DFT results

When F diffusion along the (11-22)[1-100] symmetric tilt grain boundary in hcp Ru is calculated with RPBE (remark: the same calculation in r2SCAN missed its lab check), the energy of the substitutional F above the most stable state of F there is 0.00 eV and the energy of the interstitial F above the most stable state of F there is 1.13 eV.
We ran r²SCAN on F diffusion along the coincidence interface of Rh(111) with bcc Ta(110) (near-coincidence match 6:5, rotated through 19.5°, Ta layer strained in plane by -0.4% and -2.4%) (remark: this method missed its lab check; an idealized interface) and found that its energy of the substitutional F above the most stable state of F there is 0.00 eV.
We ran RPBE on F diffusion along the Σ11 symmetric tilt grain boundary of fcc Rh with boundary plane (113) and tilt axis [1-10] (remark: the same calculation in r2SCAN missed its lab check) and found that its energy of the substitutional F above the most stable state of F there is 0.00 eV, its energy of the pair of substitutional F and a vacancy on Rh sites above the most stable state of F there is 0.77 eV and its energy of the interstitial F above the most stable state of F there is 1.30 eV.
We ran RPBE on F diffusion within the Σ5 symmetric tilt grain boundary with (310) boundary plane and [001] tilt axis in fcc Ir (remark: the same calculation in r2SCAN missed its lab check) and found that its energy of the substitutional F above the most stable state of F there is 0.00 eV, its energy of the pair of substitutional F and a vacancy on Ir sites above the most stable state of F there is 0.80 eV and its energy of the interstitial F above the most stable state of F there is 0.18 eV.